Relaxed structures from a DFT study of interstitial H in amorphous Ga-Sn oxide (Ga:Sn = 1:1)

They can include metastable forms and reference structures, such as a clean host or a free molecule. Learned potentials proposed many of the starting structures, and made any amorphous part.

A periodic cell (Ga28HO98Sn28, charge +1), relaxed in HSE06:
155
Lattice="12.3855 0 0 0 12.3855 0 0 0 12.3855" pbc="T T T"
O 9.133 8.913 0.137
O 5.906 1.216 0.329
O 1.461 1.936 0.285
O 8.778 2.147 0.322
O 3.876 3.477 0.509
O 12.04 4.262 0.496
O 6.858 11.091 0.489
O 11.251 6.722 0.578
Sn 0.102 0.571 0.732
O 7.558 6.551 0.756
Ga 8.623 10.612 0.796
O 1.564 11.358 0.915
Sn 10.464 3.113 1.067
Ga 5.122 12.073 1.076
Ga 0.45 5.751 1.243
O 2.957 8.939 1.181
Sn 7.144 2.248 1.442
Ga 4.159 7.626 1.408
Ga 10.202 8 1.485
O 3.613 5.911 1.787
O 3.808 0.838 1.903
Sn 2.629 2.478 1.853
O 11.654 11.593 1.942
O 11.841 8.812 2.115
Ga 0.567 10.261 2.093
O 11.218 1.655 2.221
O 1.539 4.149 2.162
Ga 7.22 7.276 2.374
O 5.603 8.192 2.527
O 4.642 10.966 2.481
O 8.584 8.485 2.616
O 9.116 10.912 2.554
O 9.342 3.776 2.722
O 8.376 1.177 2.808
O 0.903 6.462 2.869
O 1.522 0.949 2.966
Sn 10.19 0.115 3.081
O 6.465 3.003 3.134
O 10.486 6.781 3.111
O 3.592 3.384 3.419
Sn 2.567 5.33 3.413
Sn 3.1 11.964 3.426
O 1.763 10.299 3.514
Ga 12.044 7.641 3.564
Ga 5.332 9.698 3.611
O 7.622 6.118 3.743
Sn 9.508 5.339 3.98
Sn 8.737 9.681 4.236
Sn 8.183 2.563 4.263
O 3.336 7.086 4.267
O 10.709 9.41 4.505
O 6.8 10.431 4.465
O 4.498 0.53 4.583
Ga 0.668 0.881 4.616
Sn 4.92 2.605 4.676
O 11.461 12.297 4.693
O 4.042 9.938 4.873
Sn 2.389 8.928 5.046
O 8.904 11.739 4.973
O 9.868 1.897 5.134
O 0.53 8.101 5.076
O 10.907 4.812 5.229
O 6.755 1.646 5.348
O 0.564 2.547 5.334
O 8.227 4.281 5.278
O 5.256 4.6 5.31
O 2.064 12.265 5.337
Ga 6.827 5.575 5.387
O 2.421 4.967 5.49
O 8.39 8.301 5.644
O 5.812 7.165 5.859
Sn 7.076 12.028 5.853
Sn 4.004 6.218 6.041
O 3.481 2.314 6.091
Ga 10.119 0.19 6.208
Sn 11.12 3.103 6.216
Sn 11.696 9.605 6.151
Ga 1.892 3.414 6.41
Sn 3.581 0.323 6.571
O 1.212 9.94 6.597
O 2.777 7.731 6.709
O 5.478 12.159 6.987
O 10.354 10.832 7.073
O 11.382 1.187 7.218
Sn 7.155 8.121 7.159
O 8.398 0.491 7.285
O 7.481 5.926 7.331
O 7.275 10.371 7.322
O 0.112 3.793 7.439
O 11.66 8.087 7.449
Ga 1.133 7.658 7.543
O 9.484 3.247 7.606
O 3.514 10.751 7.557
O 6.494 3.103 7.998
Ga 8.938 4.95 7.989
O 4.421 5.597 7.96
Ga 5.346 10.513 7.998
Ga 8.023 2.116 8.123
O 2.623 3.501 8.151
O 10.472 5.885 8.224
O 1.266 6.003 8.372
O 5.539 8.645 8.375
O 2.956 0.731 8.461
O 8.681 8.529 8.505
Ga 1.963 10.456 8.469
Sn 9.034 10.598 8.609
Ga 12.098 5.027 8.708
O 0.265 11.22 8.825
Sn 6.063 4.808 8.919
Sn 11.893 0.632 9.049
Ga 2.829 5.077 8.992
O 1.393 8.746 9.019
Sn 10.481 7.73 9.106
O 10.087 12.347 9.42
Ga 2.555 2.301 9.53
O 8.037 4.585 9.61
O 5.373 11.351 9.637
O 10.582 9.623 9.78
O 0.73 1.881 9.88
O 6.473 6.562 9.984
Ga 3.829 12.262 10.03
O 8.213 1.83 10.052
O 3.188 6.433 10.172
O 12.012 6.974 10.246
O 7.936 11.179 10.189
O 11.633 4.354 10.332
Sn 4.906 7.742 10.268
O 2.356 11.208 10.293
O 4.806 4.215 10.409
Ga 12.179 10.285 10.428
O 3.915 1.602 10.648
O 9.447 6.826 10.628
O 2.116 3.98 10.713
Sn 1.522 7.611 10.712
Ga 8.908 0.285 10.829
O 3.346 8.817 10.758
O 6.402 8.882 11.144
Ga 6.291 10.741 11.137
Sn 8.276 3.485 11.204
Ga 0.402 3.174 11.385
Ga 10.875 5.732 11.445
O 11.863 11.826 11.427
Sn 7.841 7.536 11.513
Ga 5.008 2.709 11.647
O 0.805 9.281 11.595
H 10.873 11.773 11.778
O 4.42 11.294 11.947
O 11.357 1.955 11.977
Sn 3.438 5.247 12.071
Sn 2.694 10.218 12.075
O 9.583 4.532 12.191
O 4.733 6.841 12.158
O 6.624 3.58 12.289
O 1.658 6.288 12.263
O 9.582 11.933 12.325

A periodic cell (Ga28HO98Sn28, charge +1), relaxed in r2SCAN:
155
Lattice="12.3855 0 0 0 12.3855 0 0 0 12.3855" pbc="T T T"
O 9.147 8.943 0.141
O 9.713 11.981 0.097
O 5.867 1.212 0.329
O 1.275 1.877 0.307
O 8.742 2.147 0.368
Sn 12.224 0.446 0.542
O 3.786 3.453 0.514
O 12.008 4.28 0.461
O 11.258 6.751 0.56
O 6.872 11.115 0.551
O 7.556 6.56 0.745
Ga 8.653 10.66 0.815
O 1.519 11.288 0.897
Sn 10.438 3.123 1.072
O 2.756 8.914 1.122
Ga 5.113 12.059 1.099
Ga 0.429 5.761 1.26
Ga 4.086 7.629 1.435
Sn 7.093 2.25 1.459
Ga 10.189 7.986 1.463
Sn 2.492 2.451 1.835
O 3.565 5.909 1.79
O 3.757 0.829 1.858
Ga 1.187 9.703 1.88
H 11.402 10.637 1.938
O 11.892 8.916 2.088
O 11.653 11.573 2.074
O 11.177 1.59 2.158
O 1.427 4.181 2.19
Ga 7.184 7.282 2.353
O 5.555 8.214 2.498
O 4.583 10.919 2.479
O 8.574 8.467 2.617
O 9.182 10.881 2.589
O 9.341 3.778 2.756
O 0.909 6.596 2.841
O 8.296 1.167 2.851
O 1.508 0.956 3.019
O 6.432 3.06 3.146
O 10.513 6.797 3.084
Sn 10.127 0.165 3.196
O 3.52 3.387 3.382
Sn 2.512 5.342 3.426
Sn 3.067 11.994 3.4
O 1.885 10.196 3.523
Ga 12.001 7.75 3.62
Ga 5.338 9.703 3.642
O 7.604 6.114 3.72
Sn 9.519 5.372 3.996
Sn 8.757 9.654 4.247
Sn 8.167 2.602 4.283
O 3.356 7.088 4.256
O 6.832 10.453 4.433
O 4.521 0.527 4.543
O 10.748 9.302 4.509
Sn 4.887 2.627 4.625
Ga 0.665 0.845 4.663
O 11.478 12.239 4.775
O 4.165 9.869 5.01
O 8.938 11.743 4.983
O 9.881 1.863 5.09
O 0.574 8.066 5.134
Sn 2.459 8.91 5.089
O 10.93 4.796 5.223
O 0.558 2.528 5.341
O 8.237 4.316 5.316
O 5.25 4.608 5.298
O 2.077 12.211 5.329
O 6.746 1.681 5.372
Ga 6.824 5.592 5.381
O 2.393 4.983 5.502
O 8.408 8.266 5.655
O 5.82 7.179 5.84
Sn 7.08 12.051 5.832
O 3.447 2.322 6.037
Sn 4.014 6.205 6.044
Sn 11.122 3.074 6.239
Sn 11.73 9.653 6.166
Ga 10.138 0.175 6.289
Ga 1.874 3.421 6.419
Sn 3.603 0.334 6.533
O 1.27 9.949 6.571
O 2.815 7.712 6.752
O 5.499 12.198 6.994
O 10.303 10.787 7.062
Sn 7.145 8.118 7.173
O 8.398 0.471 7.304
O 11.385 1.187 7.283
O 7.26 10.365 7.316
O 0.128 3.813 7.431
O 7.454 5.913 7.355
Ga 1.117 7.636 7.501
O 11.653 8.114 7.453
O 9.465 3.225 7.597
O 3.54 10.79 7.566
Ga 8.93 4.934 7.982
O 4.449 5.62 7.973
Ga 5.365 10.522 7.986
O 6.479 3.048 8.084
O 2.678 3.542 8.129
Ga 8.032 2.08 8.192
O 10.46 5.887 8.185
O 2.984 0.823 8.402
O 1.256 6.005 8.364
O 5.514 8.651 8.387
Ga 1.955 10.436 8.41
O 8.635 8.529 8.549
Ga 12.086 5.033 8.709
Sn 9.007 10.624 8.655
O 0.233 11.147 8.686
Sn 6.069 4.804 8.949
Ga 2.834 5.12 8.971
O 1.427 8.723 8.981
Sn 10.461 7.729 9.094
Sn 11.953 0.581 9.156
O 10.085 12.324 9.397
Ga 2.56 2.367 9.53
O 8.049 4.588 9.623
O 5.437 11.398 9.62
O 0.741 1.997 9.811
O 10.54 9.618 9.805
Ga 3.882 12.335 9.861
O 6.469 6.572 10.022
O 8.285 1.792 10.099
O 3.188 6.463 10.165
O 11.998 6.961 10.229
O 2.413 11.278 10.156
O 11.574 4.349 10.313
Sn 4.901 7.776 10.273
O 7.998 11.192 10.319
O 4.771 4.238 10.442
Ga 12.122 10.324 10.389
O 3.893 1.61 10.649
O 9.444 6.819 10.628
O 2.09 4.019 10.715
Sn 1.497 7.622 10.694
O 3.326 8.842 10.779
Ga 9.098 0.28 10.937
O 12.164 12.011 11.094
Sn 8.268 3.467 11.219
O 6.39 8.923 11.157
Ga 6.316 10.791 11.169
Ga 0.354 3.16 11.36
Ga 10.855 5.72 11.449
Sn 7.838 7.564 11.498
O 0.779 9.326 11.549
Ga 4.971 2.706 11.675
O 11.209 1.988 11.87
Sn 2.673 10.345 11.919
O 4.461 11.26 11.957
Sn 3.411 5.248 12.054
O 9.536 4.563 12.231
O 4.683 6.898 12.187
O 6.586 3.59 12.295
O 1.631 6.315 12.266

A periodic cell (Ga28HO98Sn28, charge +1), relaxed in HSE06:
155
Lattice="12.3855 0 0 0 12.3855 0 0 0 12.3855" pbc="T T T"
O 9.669 11.988 0.078
O 9.14 8.94 0.161
O 1.275 1.876 0.315
O 5.858 1.214 0.367
O 8.741 2.171 0.385
Sn 12.227 0.461 0.527
O 3.778 3.46 0.506
O 12.008 4.271 0.483
O 6.864 11.105 0.533
O 11.25 6.743 0.576
O 7.536 6.58 0.757
Ga 8.643 10.664 0.817
O 1.514 11.274 0.876
Sn 10.439 3.126 1.073
O 2.765 8.915 1.12
Ga 5.101 12.05 1.096
Ga 0.436 5.752 1.253
Ga 4.092 7.627 1.435
Sn 7.099 2.249 1.463
Ga 10.193 7.993 1.478
O 3.729 0.814 1.842
Sn 2.499 2.449 1.834
O 3.555 5.913 1.784
Ga 1.207 9.71 1.885
H 11.421 10.642 1.902
O 11.637 11.583 2.028
O 11.169 1.586 2.141
O 11.909 8.919 2.094
O 1.45 4.169 2.189
Ga 7.19 7.297 2.373
O 5.554 8.219 2.506
O 4.589 10.941 2.504
O 8.575 8.484 2.631
O 9.175 10.896 2.59
O 9.359 3.782 2.753
O 0.904 6.562 2.842
O 8.32 1.182 2.852
O 1.517 0.97 3.03
O 6.445 3.044 3.143
O 10.502 6.806 3.099
Sn 10.131 0.169 3.172
O 3.539 3.38 3.372
Sn 2.523 5.331 3.419
Sn 3.062 12.01 3.4
O 1.914 10.205 3.521
Ga 12.012 7.732 3.601
O 7.619 6.126 3.733
Ga 5.339 9.714 3.652
Sn 9.518 5.362 3.987
Sn 8.166 2.593 4.288
O 3.348 7.065 4.262
Sn 8.753 9.675 4.253
O 6.832 10.473 4.439
O 4.492 0.546 4.538
O 10.731 9.319 4.524
Sn 4.886 2.626 4.627
Ga 0.664 0.858 4.662
O 11.462 12.281 4.74
O 4.168 9.82 5.02
O 8.935 11.748 4.987
O 9.87 1.886 5.115
O 0.57 8.088 5.104
Sn 2.455 8.9 5.09
O 10.906 4.797 5.23
O 6.735 1.664 5.346
O 8.228 4.309 5.293
O 5.253 4.599 5.293
O 2.075 12.223 5.333
O 0.55 2.527 5.364
Ga 6.826 5.584 5.383
O 2.408 4.965 5.487
O 8.369 8.299 5.649
Sn 7.095 12.054 5.846
O 5.816 7.153 5.863
O 3.46 2.325 6.047
Sn 4.014 6.189 6.038
Sn 11.112 3.085 6.244
Sn 11.725 9.621 6.167
Ga 10.14 0.183 6.277
Ga 1.874 3.42 6.417
Sn 3.601 0.34 6.529
O 1.257 9.931 6.571
O 2.796 7.684 6.732
O 5.489 12.176 6.964
O 10.324 10.791 7.057
Sn 7.145 8.112 7.175
O 8.398 0.498 7.29
O 11.376 1.192 7.289
O 7.276 10.381 7.329
O 0.112 3.83 7.423
O 7.466 5.921 7.358
Ga 1.128 7.628 7.523
O 11.667 8.098 7.458
O 9.466 3.249 7.607
O 3.538 10.8 7.569
Ga 8.925 4.948 8.011
O 4.442 5.594 7.965
Ga 5.367 10.523 7.984
O 6.494 3.065 8.098
O 2.646 3.537 8.135
Ga 8.045 2.096 8.194
O 10.458 5.892 8.218
O 2.995 0.824 8.397
O 1.253 6.005 8.396
O 5.532 8.654 8.387
Ga 1.958 10.433 8.406
O 8.661 8.528 8.517
Sn 9.018 10.607 8.635
Ga 12.083 5.03 8.713
O 0.249 11.156 8.701
Sn 6.061 4.805 8.96
Ga 2.835 5.108 8.982
O 1.451 8.718 8.983
Sn 11.945 0.576 9.148
Sn 10.468 7.732 9.102
O 10.085 12.309 9.379
Ga 2.549 2.358 9.532
O 8.036 4.588 9.641
O 5.43 11.393 9.62
O 0.73 1.982 9.814
O 10.551 9.618 9.789
Ga 3.88 12.335 9.851
O 6.457 6.568 10.021
O 8.305 1.798 10.101
O 3.19 6.461 10.166
O 11.994 6.99 10.247
O 2.425 11.267 10.158
O 11.598 4.375 10.332
Sn 4.902 7.767 10.282
O 7.992 11.177 10.28
O 4.768 4.242 10.445
Ga 12.126 10.329 10.391
O 3.898 1.609 10.64
O 9.437 6.843 10.637
O 2.095 4.009 10.718
Sn 1.502 7.619 10.69
O 3.333 8.829 10.786
Ga 9.082 0.253 10.904
O 6.399 8.909 11.147
O 12.139 12.014 11.096
Sn 8.269 3.461 11.224
Ga 6.317 10.778 11.157
Ga 0.353 3.163 11.366
Ga 10.85 5.735 11.453
Sn 7.839 7.567 11.518
O 0.793 9.324 11.529
Ga 4.962 2.706 11.679
O 11.217 1.998 11.879
Sn 2.675 10.335 11.913
O 4.459 11.24 11.963
Sn 3.408 5.25 12.051
O 9.545 4.554 12.213
O 4.673 6.89 12.185
O 6.588 3.562 12.283
O 1.633 6.308 12.255

A periodic cell (Ga28HO98Sn28, charge +1), relaxed in r2SCAN:
155
Lattice="12.3855 0 0 0 12.3855 0 0 0 12.3855" pbc="T T T"
O 5.828 1.302 0.022
O 1.625 6.504 0.025
Sn 3.229 5.198 0.104
O 9.121 8.923 0.165
O 9.591 12.12 0.151
O 1.314 1.866 0.286
Sn 12.197 0.491 0.522
O 4.24 3.375 0.534
O 6.893 11.133 0.493
O 11.165 6.715 0.563
O 8.364 2.44 0.685
O 12.029 4.206 0.686
O 7.536 6.472 0.773
Ga 8.688 10.658 0.815
O 1.539 11.372 0.911
Ga 5.264 12.151 1.03
Sn 6.348 2.868 1.14
Sn 10.36 3.142 1.133
Ga 0.331 5.832 1.228
O 3.007 8.963 1.268
Ga 4.244 7.674 1.403
Ga 10.207 8.02 1.52
O 1.966 4.304 1.653
Sn 2.592 2.36 1.795
O 3.933 0.877 1.888
H 8.462 1.312 1.879
O 11.646 11.502 1.906
O 3.865 5.947 1.982
O 11.924 8.716 2.112
Ga 0.596 10.224 2.078
O 11.157 1.578 2.162
Ga 7.254 7.245 2.384
O 4.756 11.005 2.428
O 5.685 8.235 2.51
O 9.173 10.812 2.588
O 8.646 8.4 2.663
O 8.466 1.007 2.825
O 9.424 3.791 2.865
O 1.599 0.95 2.967
O 0.846 6.242 2.95
O 6.403 3.016 3.079
O 10.545 6.722 3.13
Sn 10.286 -0.001 3.159
O 3.478 3.329 3.421
Sn 2.619 5.315 3.429
Sn 3.162 11.91 3.38
O 1.792 10.254 3.481
Ga 12.078 7.602 3.622
Ga 5.4 9.734 3.584
O 7.617 6.065 3.741
Sn 8.227 2.569 4.14
Sn 9.531 5.379 4.114
O 3.341 7.112 4.292
Sn 8.794 9.628 4.279
O 10.781 9.342 4.508
O 6.853 10.405 4.498
O 4.55 0.519 4.565
Ga 0.746 0.859 4.624
Sn 4.897 2.589 4.683
O 11.571 12.22 4.738
O 4.078 10.017 4.814
Sn 2.443 8.943 5.048
O 8.972 11.711 4.969
O 9.901 1.845 5.083
O 0.601 8.068 5.098
O 6.81 1.647 5.239
O 2.128 12.184 5.225
O 0.599 2.551 5.278
O 8.202 4.227 5.296
O 5.232 4.586 5.258
O 10.898 4.836 5.396
Ga 6.814 5.537 5.379
O 2.423 4.957 5.493
O 8.438 8.21 5.652
O 5.842 7.149 5.848
Sn 7.1 12.049 5.833
O 3.502 2.293 6.133
Sn 4.001 6.232 6.075
Ga 10.163 0.154 6.243
Sn 11.152 3.027 6.226
Sn 11.797 9.611 6.157
Ga 1.893 3.413 6.442
Sn 3.578 0.25 6.515
O 1.315 10.003 6.544
O 2.843 7.775 6.742
O 10.36 10.761 7.025
O 5.521 12.227 7.029
O 11.428 1.141 7.233
Sn 7.169 8.1 7.168
O 8.432 0.457 7.269
O 7.523 5.871 7.329
O 7.297 10.359 7.323
O 0.157 3.728 7.443
O 11.75 8.077 7.453
O 9.551 3.186 7.608
Ga 1.222 7.592 7.609
O 3.617 10.757 7.586
O 4.499 5.59 7.92
O 2.252 0.581 8.02
O 6.558 3 8.015
Ga 9.038 4.909 7.951
Ga 5.422 10.526 8.033
Ga 8.108 2.06 8.154
O 2.607 3.48 8.206
O 10.559 5.844 8.243
O 1.357 5.931 8.387
O 5.589 8.639 8.428
Ga 1.994 10.536 8.43
O 8.714 8.49 8.489
Sn 9.094 10.562 8.604
Ga 12.201 4.983 8.718
O 0.224 11.08 8.723
Sn 6.182 4.797 8.819
O 1.488 8.77 9.008
Sn 12.004 0.544 9.096
Sn 10.536 7.715 9.077
Ga 2.399 1.979 9.177
Ga 3.043 4.939 9.189
O 10.114 12.296 9.323
O 8.141 4.531 9.558
O 5.516 11.337 9.704
O 10.582 9.589 9.816
O 0.696 2.001 9.892
O 4.662 4.167 10.02
O 6.503 6.509 10.025
O 8.35 1.727 10.096
O 3.182 6.525 10.081
O 3.832 1.516 10.284
O 12.046 6.995 10.26
Sn 4.886 7.665 10.301
O 8.107 11.071 10.293
O 2.405 11.239 10.251
O 11.733 4.392 10.393
Ga 12.169 10.307 10.424
Ga 3.986 12.092 10.354
O 9.46 6.814 10.596
Sn 1.565 7.633 10.696
O 3.399 8.851 10.85
Ga 9.153 0.195 10.869
O 2.186 4.112 11.044
Ga 6.481 10.657 11.137
O 12.075 12.02 11.094
Ga 4.843 2.755 11.2
Sn 8.35 3.395 11.167
O 6.38 8.815 11.247
Ga 10.856 5.756 11.391
Ga 0.427 3.205 11.477
Sn 7.851 7.469 11.521
O 0.789 9.304 11.601
O 6.484 3.774 11.742
O 11.131 2.038 11.925
O 4.381 11.318 12.018
Sn 2.649 10.201 12.126
O 9.585 4.532 12.16
O 4.642 6.73 12.188

A periodic cell (Ga28HO98Sn28, charge +1), relaxed in HSE06:
155
Lattice="12.3855 0 0 0 12.3855 0 0 0 12.3855" pbc="T T T"
O 1.621 6.489 0.009
O 5.821 1.288 0.051
Sn 3.218 5.188 0.126
O 9.563 12.114 0.135
O 9.114 8.922 0.18
O 1.314 1.861 0.301
Sn 12.204 0.489 0.513
O 4.245 3.375 0.544
O 6.879 11.111 0.479
O 11.157 6.706 0.574
O 8.364 2.452 0.683
O 12.03 4.196 0.7
O 7.526 6.498 0.778
Ga 8.676 10.661 0.821
O 1.52 11.354 0.885
Ga 5.249 12.135 1.031
Sn 6.349 2.845 1.142
Sn 10.363 3.134 1.122
Ga 0.329 5.825 1.217
O 3.018 8.962 1.253
Ga 4.243 7.671 1.407
Ga 10.208 8.025 1.532
O 1.975 4.288 1.662
Sn 2.592 2.352 1.803
O 3.906 0.861 1.882
H 8.481 1.329 1.888
O 11.649 11.512 1.897
O 3.842 5.951 1.984
O 11.148 1.571 2.141
O 11.923 8.722 2.121
Ga 0.596 10.232 2.081
Ga 7.262 7.263 2.396
O 4.754 11.018 2.45
O 5.682 8.236 2.518
O 9.169 10.83 2.591
O 8.649 8.419 2.674
O 8.49 1.022 2.828
O 9.428 3.779 2.856
O 0.849 6.22 2.939
O 1.602 0.957 2.98
Sn 10.294 0.002 3.143
O 6.408 3.005 3.068
O 10.537 6.729 3.145
O 3.482 3.325 3.42
Sn 2.619 5.306 3.431
Sn 3.155 11.919 3.384
O 1.806 10.267 3.471
Ga 12.092 7.578 3.602
Ga 5.4 9.741 3.594
O 7.637 6.08 3.747
Sn 8.225 2.564 4.144
Sn 9.534 5.36 4.095
O 3.328 7.095 4.297
Sn 8.788 9.651 4.285
O 10.762 9.372 4.526
O 6.853 10.428 4.499
O 4.521 0.538 4.561
Ga 0.747 0.865 4.63
Sn 4.892 2.591 4.685
O 11.556 12.257 4.721
O 4.07 9.988 4.815
Sn 2.434 8.942 5.049
O 8.967 11.718 4.976
O 9.891 1.867 5.103
O 0.593 8.086 5.069
O 6.798 1.632 5.211
O 5.235 4.58 5.245
O 2.128 12.189 5.229
O 0.596 2.544 5.303
O 8.195 4.227 5.271
O 10.882 4.826 5.384
Ga 6.815 5.533 5.37
O 2.436 4.944 5.484
O 8.403 8.247 5.648
Sn 7.116 12.055 5.847
O 5.843 7.128 5.863
O 3.512 2.296 6.141
Sn 4.002 6.227 6.066
Ga 10.164 0.166 6.239
Sn 11.146 3.036 6.232
Sn 11.788 9.593 6.159
Ga 1.895 3.413 6.445
Sn 3.584 0.251 6.507
O 1.299 9.988 6.537
O 2.826 7.756 6.722
O 10.377 10.771 7.029
O 5.518 12.209 7.004
O 11.417 1.152 7.249
Sn 7.171 8.099 7.17
O 8.434 0.487 7.256
O 7.529 5.876 7.336
O 7.315 10.378 7.338
O 0.147 3.749 7.434
O 11.756 8.07 7.453
O 9.553 3.211 7.614
Ga 1.227 7.592 7.62
O 3.62 10.751 7.573
O 4.498 5.569 7.901
O 2.303 0.573 8.029
O 6.579 3.022 8.013
Ga 9.034 4.923 7.977
Ga 5.424 10.525 8.03
Ga 8.121 2.079 8.154
O 2.583 3.481 8.218
O 10.558 5.849 8.271
O 1.35 5.939 8.408
O 5.611 8.641 8.419
Ga 2.006 10.538 8.427
O 8.737 8.488 8.465
Sn 9.104 10.549 8.592
Ga 12.204 4.983 8.723
O 0.244 11.101 8.732
Sn 6.182 4.805 8.811
O 1.496 8.773 9.007
Sn 11.986 0.541 9.102
Sn 10.545 7.719 9.08
Ga 2.4 1.972 9.178
Ga 3.059 4.935 9.188
O 10.108 12.287 9.317
O 8.129 4.535 9.574
O 5.505 11.327 9.709
O 10.597 9.591 9.796
O 0.694 1.983 9.889
O 4.675 4.161 10.004
O 6.49 6.504 10.029
O 8.37 1.74 10.096
O 3.187 6.535 10.056
O 3.828 1.517 10.298
O 12.043 7.014 10.271
Sn 4.885 7.651 10.317
O 8.103 11.064 10.266
O 2.418 11.223 10.25
O 11.765 4.411 10.41
Ga 12.182 10.309 10.418
Ga 3.984 12.095 10.363
O 9.458 6.834 10.603
Sn 1.573 7.626 10.686
Ga 9.138 0.183 10.854
O 3.405 8.836 10.853
O 2.211 4.103 11.063
Ga 6.49 10.644 11.12
O 12.058 12.016 11.095
Ga 4.821 2.771 11.208
Sn 8.336 3.396 11.173
O 6.39 8.803 11.231
Ga 10.855 5.764 11.39
Ga 0.433 3.2 11.486
Sn 7.856 7.476 11.532
O 0.803 9.295 11.581
O 6.477 3.747 11.752
O 11.15 2.038 11.931
O 4.361 11.315 12.023
O 9.598 4.513 12.14
Sn 2.647 10.191 12.118
O 4.618 6.714 12.191

A periodic cell (Ga28HO98Sn28, charge -1), relaxed in r2SCAN:
155
Lattice="12.3855 0 0 0 12.3855 0 0 0 12.3855" pbc="T T T"
O 6.594 3.649 0.028
O 5.913 1.193 0.298
O 1.346 1.836 0.326
O 8.774 2.242 0.284
O 10.261 9.439 0.385
O 3.876 3.39 0.54
O 12.077 4.17 0.498
O 7.697 6.775 0.48
O 11.287 6.677 0.618
Ga 8.661 10.521 0.73
O 6.814 11.092 0.675
Sn 0.169 0.376 0.892
Sn 10.472 3.146 1.08
O 1.64 11.254 1.082
Ga 5.138 12.032 1.113
Ga 0.454 5.705 1.232
O 3.025 8.863 1.214
Ga 4.194 7.507 1.316
Sn 7.14 2.193 1.447
Ga 10.482 8.058 1.599
Sn 2.627 2.386 1.849
O 3.553 5.828 1.756
O 3.877 0.808 1.991
O 11.181 1.548 2.118
O 1.539 4.031 2.156
Ga 7.332 7.307 2.158
O 11.748 11.5 2.24
Ga 0.662 10.175 2.298
O 5.669 8.115 2.412
O 8.699 8.553 2.384
O 12.13 8.644 2.358
O 4.625 10.887 2.486
O 9.149 10.953 2.546
O 9.391 3.792 2.705
O 8.376 1.192 2.792
O 0.848 6.269 2.929
O 1.547 0.852 3.026
O 6.469 3.032 3.118
Sn 10.201 0.101 3.249
O 10.516 6.889 3.248
O 3.587 3.303 3.446
Sn 2.563 5.237 3.41
Ga 5.414 9.602 3.544
Sn 3.192 11.892 3.532
O 7.662 6.128 3.557
O 1.88 10.228 3.651
Ga 12.146 7.5 3.838
Sn 9.543 5.368 3.956
O 3.425 7.019 4.173
Sn 8.857 9.658 4.188
Sn 8.184 2.583 4.252
O 6.896 10.432 4.268
O 4.615 0.446 4.675
Ga 0.726 0.81 4.709
Sn 4.953 2.584 4.696
O 10.857 9.451 4.66
O 4.193 9.854 4.887
O 11.53 12.223 4.895
O 9.915 1.876 5.02
Sn 2.533 8.803 5.035
O 8.914 11.768 4.997
O 8.251 4.341 5.221
O 10.974 4.794 5.166
O 6.764 1.677 5.343
O 0.606 2.513 5.341
O 5.318 4.617 5.251
Ga 6.867 5.658 5.26
O 0.824 7.619 5.257
O 2.144 12.237 5.42
O 2.474 4.922 5.503
O 8.425 8.217 5.517
O 5.853 7.222 5.726
Sn 6.965 11.981 5.804
Sn 4.08 6.214 5.955
O 3.509 2.305 6.126
Sn 11.139 3.099 6.204
Ga 9.977 0.251 6.363
Ga 1.909 3.387 6.428
Sn 11.732 10.074 6.351
O 1.311 9.733 6.456
Sn 3.621 0.328 6.709
O 2.968 7.699 6.754
O 6.917 10.233 7.002
Sn 7.153 8.18 7.077
O 11.283 1.294 7.245
O 7.443 5.937 7.237
O 5.524 12.306 7.161
O 8.309 0.597 7.253
Ga 1.069 7.775 7.26
O 10.232 10.987 7.264
O 0.125 3.801 7.44
O 11.571 8.315 7.374
O 9.46 3.328 7.524
O 3.533 10.769 7.674
Ga 8.927 5.037 7.902
O 4.458 5.603 7.886
O 6.501 3.094 7.987
O 10.464 5.966 8.13
Ga 5.36 10.497 8.064
O 0.46 11.396 8.086
Ga 8.059 2.172 8.172
O 2.606 3.533 8.198
O 1.167 6.094 8.158
O 5.484 8.61 8.437
O 8.552 8.479 8.545
O 3.061 0.794 8.581
Ga 1.959 10.422 8.601
Ga 12.056 5.09 8.655
Ga 2.756 5.253 8.655
Sn 6.055 4.794 8.877
O 1.394 8.691 8.901
Sn 12.065 0.551 8.951
Sn 10.451 7.86 8.991
Sn 8.984 10.807 9.069
O 10.268 0.217 9.629
Ga 2.621 2.349 9.638
O 8.045 4.736 9.561
O 10.696 9.693 9.84
O 5.559 11.305 9.772
O 0.777 1.869 9.887
O 6.39 6.575 9.914
O 8.367 2.07 10.095
O 3.057 6.346 10.059
Ga 3.913 12.201 10.139
O 11.947 6.997 10.177
Sn 4.716 7.653 10.168
O 11.623 4.424 10.308
O 2.335 11.212 10.324
O 4.868 4.107 10.388
O 9.466 6.987 10.614
Sn 1.427 7.611 10.625
O 3.904 1.54 10.787
O 2.076 3.867 10.839
O 3.178 8.744 10.757
Ga 9.653 1.116 11.123
Sn 8.179 3.747 11.242
Sn 7.691 7.738 11.158
Ga 0.339 3.145 11.329
O 8.116 9.756 11.302
Ga 10.823 5.853 11.392
O 5.874 8.725 11.389
Ga 6.256 10.518 11.36
Ga 11.508 9.936 11.484
Ga 5.044 2.679 11.677
O 11.868 11.737 11.691
O 11.158 2.01 11.822
O 0.761 9.149 11.765
Sn 3.302 5.115 12.041
O 4.357 11.261 11.994
O 4.606 6.641 12.057
Sn 2.635 10.135 12.116
O 9.604 4.633 12.22
O 1.581 6.248 12.209
H 10.418 11.819 12.167
O 9.447 12.071 12.311
